* Ag2 Cl6 F1 [C2/c, No. 15]: r²SCAN+rVV10 shortest Cl–Cl bond length 2.02 angstrom, shortest Ag–F distance 2.05 angstrom, shortest Ag–Cl distance 2.33 angstrom
* europium(II) hydride [P63/mmc, No. 194]: r2SCAN shortest Eu–H distance 2.30 angstrom
* C7H6CuIN4 [C2, No. 5]: r²SCAN+rVV10 shortest C–H distance 1.08 angstrom, shortest C–N distance 1.31 angstrom, shortest Cu–N distance 1.98 angstrom, shortest Cu–I distance 2.57 angstrom
* Al1 Au4 Ca2 Si3 [P-4m2, No. 115]: r2SCAN shortest Au–Si distance 2.44 angstrom, shortest Au–Al distance 2.56 angstrom, shortest Ca–Si distance 3.20 angstrom
* Rh2 Si2 Tm1 [I4/mmm, No. 139]: r2SCAN shortest Rh–Si distance 2.38 angstrom, shortest Tm–Si distance 3.08 angstrom
* YPd6As4 [P-6m2]: r2SCAN shortest Pd–As distance 2.44 angstrom, shortest Y–As distance 3.09 angstrom
* Zr2Ni2Al [P4/mbm]: r2SCAN shortest Ni–Ni bond length 2.51 angstrom, shortest Zr–Ni distance 2.58 angstrom, shortest Ni–Al distance 2.76 angstrom
* Cu3GeS4 [I-42m]: r2SCAN shortest Ge–S distance 2.26 angstrom, shortest Cu–S distance 2.27 angstrom
* K4Y3UTe8 [R-3m]: r²SCAN+rVV10 shortest Y–Te distance 3.10 angstrom, shortest U–Te distance 3.17 angstrom, shortest K–Te distance 3.44 angstrom
* Na2PuF8 [I4/mmm]: r2SCAN shortest Pu–F distance 2.11 angstrom, shortest Na–F distance 2.39 angstrom
* Zr3TiC2Se2 [P3m1]: r2SCAN shortest Ti–C distance 2.24 angstrom, shortest Zr–C distance 2.33 angstrom, shortest Ti–Se distance 2.66 angstrom, shortest Zr–Se distance 2.78 angstrom
* SbF5 [C2/c]: r²SCAN+rVV10 shortest Sb–F distance 1.85 angstrom
* Bi2 Fe1 Mn1 O6 [P1, No. 1]: r²SCAN+U shortest Mn–O distance 1.91 angstrom, shortest Fe–O distance 1.94 angstrom, shortest Bi–O distance 2.22 angstrom
* Cu3 In1 Sr4 [Pmm2, No. 25]: r2SCAN shortest Cu–Cu bond length 2.52 angstrom, shortest Cu–In distance 2.68 angstrom, shortest Sr–Cu distance 3.12 angstrom, shortest Sr–In distance 3.38 angstrom
* Cu2 Pd1 Pt2 [Cmmm, No. 65]: r2SCAN shortest Pd–Cu distance 2.63 angstrom, shortest Pt–Cu distance 2.63 angstrom
* La2 Mg1 Sc1 [P4mm, No. 99]: r2SCAN shortest Sc–Mg distance 3.13 angstrom, shortest La–Mg distance 3.49 angstrom, shortest La–Sc distance 3.51 angstrom
* Ga1 Ir1 Sn3 [C2/m, No. 12]: r2SCAN shortest Ir–Ga distance 2.51 angstrom, shortest Ir–Sn distance 2.72 angstrom
* Mo1 Zr5 [C2/m, No. 12]: r2SCAN shortest Zr–Mo distance 2.79 angstrom, shortest Zr–Zr bond length 3.06 angstrom
* NaCaRhCl6 [P-31c]: r²SCAN+rVV10 shortest Rh–Cl distance 2.36 angstrom, shortest Ca–Cl distance 2.71 angstrom, shortest Na–Cl distance 2.79 angstrom
* C1 La8 Ni1 Rh2 [P2/m, No. 10]: r2SCAN shortest La–C distance 2.65 angstrom, shortest La–Rh distance 2.80 angstrom, shortest La–Ni distance 2.81 angstrom
* ordered BeBr0.5Cl1.5 [Cm, No. 8]: r²SCAN+rVV10 shortest Be–Cl distance 2.03 angstrom, shortest Be–Br distance 2.19 angstrom
* Ca4 Ga2 Mg1 [R-3m, No. 166]: r2SCAN shortest Ca–Ga distance 3.10 angstrom, shortest Ca–Mg distance 3.26 angstrom
* O12 Pu1 Tl4 U3 [C2/m, No. 12]: r²SCAN+U shortest U–O distance 2.06 angstrom, shortest Pu–O distance 2.23 angstrom, shortest Tl–O distance 3.05 angstrom
* Ti2VAl [Cmcm]: r2SCAN shortest Ti–Al distance 2.72 angstrom, shortest Ti–V distance 2.74 angstrom
* Tl4Ta2S11 [P-1]: r²SCAN+rVV10 shortest S–S bond length 2.08 angstrom, shortest Ta–S distance 2.28 angstrom, shortest Tl–S distance 2.95 angstrom
* RaCaBr4 [P2/c]: r²SCAN+rVV10 shortest Ca–Br distance 2.82 angstrom, shortest Ra–Br distance 3.29 angstrom
* Ce10 S19 [P42/n, No. 86]: r2SCAN shortest S–S bond length 2.13 angstrom, shortest Ce–S distance 2.87 angstrom
* Ga1 Hf2 Ti1 [P4/mmm, No. 123]: r2SCAN shortest Hf–Ga distance 2.96 angstrom, shortest Hf–Ti distance 2.96 angstrom
* Au3 Mg6 Sr2 [P-62m, No. 189]: r2SCAN shortest Mg–Au distance 2.67 angstrom, shortest Sr–Au distance 3.46 angstrom
* LaTiGe [P4/nmm]: r2SCAN shortest Ti–Ge distance 2.72 angstrom, shortest La–Ge distance 3.15 angstrom
* Bi1 O1 Sb1 Se2 [P4/nmm, No. 129]: r²SCAN+rVV10 shortest Bi–O distance 2.35 angstrom, shortest Sb–Se distance 2.54 angstrom
* Ir3 Mg1 Sb4 Sr2 [P-4m2, No. 115]: r2SCAN shortest Ir–Sb distance 2.62 angstrom, shortest Mg–Sb distance 2.78 angstrom, shortest Sr–Sb distance 3.48 angstrom